Simulation summary

AlGeTe (R-3m) by r2SCAN+D3(BJ) → directionally averaged hole effective mass (harmonic mean) 0.286 mₑ
Cu2RhMg3 (P4/mmm) by r²SCAN → V/N 15.1 Å^3/atom
Ca2AgIn (P4/mmm) by PET-MAD-S 1.6 (machine-learned potential) → Hill shear modulus 21.33 GPa, Hill-averaged Young's modulus 54.31 GPa, C11 58.65 GPa, C12 24.29 GPa, C13 34.38 GPa, C33 56.43 GPa
ordered In0.8Ga0.2As0.8Sb0.2 (I-4m2), +1.5% biaxial strain in (001), no Poisson relaxation by HSE → energy difference ΔE with respect to the unstrained lattice 4.882 meV atom⁻¹, average in-plane stress (σxx + σyy)/2 (tensile > 0) 1.770 GPa
GaPbCsCl6 (P312) by MS-B86bl → formation enthalpy -1.26 eV/atom
MgBa4Te5 (R-3m) by PET-OMAD-S (machine-learned potential) → bulk modulus B0 34 GPa
TiBaN2 (P4/nmm), at the lattice parameters of BaHfN2 by PBEsol+DMFT → theoretical E_gap 1.59 eV
TiZrHfSe6 (P312) by rVV10 (remark: doubtful: the gap is so narrow that the bands may be crossed or inverted) → theoretical E_gap 0.03 eV
ZnNiAgSr (R3m) by MS2 (remark: doubtful: it includes the strain energy of another functional's geometry) → formation enthalpy -0.04 eV/atom
NbO2 (niobium dioxide) (Pa-3) by HSE (remark: doubtful: a missing or small moment may come from starting with too little spin, or none) → highest Γ-point phonon frequency of the simulation cell 526.0 cm-1
LiScS2 (R3m) by DD-PBE0+SOC → theoretical direct gap Eg,dir 3.806 eV
OsSi2 (osmium disilicide) (P4/mmm) by GGA-PBEsol (remark: doubtful) → average Fermi velocity 4.472 10⁵ m/s